orthorhombic HfMoO<sub>4</sub> (space group Cmmm, #65), (1 0 0) face, slab thickness = 6.7 Å
functional: PBEsol
remark: doubtful
surface energy: 0.92 J/m²

L12 CrPt<sub>3</sub>, Mg<sub>Cr</sub>, 1/8 substitution
functional: PBEsol+DMFT
largest lasting moment of a d shell in the paramagnet: 3.629 μB
largest instantaneous moment of a d shell: 3.847 μB